{"formula": "beta-silicon nitride", "case": "titanium-for-silicon substitution paired with the hydrogen interstitial, M_tot = 1 μ_B at q = 0, M_tot = 0 μ_B at q = -1, metastable state at q = 0", "xc": "r2SCAN meta-GGA", "remark": "a lower electronic state was found; one vibration describes it poorly; such values missed their lab check", "effective vibrational quantum ħΩ at charge 0 along the generalized coordinate Q between charge states 0 and -1 [meV]": 153, "electron–phonon coupling strength (Huang–Rhys factor) in charge state -1, from the geometry of charge state 0": 48, "effective vibrational quantum ħΩ at charge -1 along the generalized coordinate Q between charge states 0 and -1 [meV]": 83}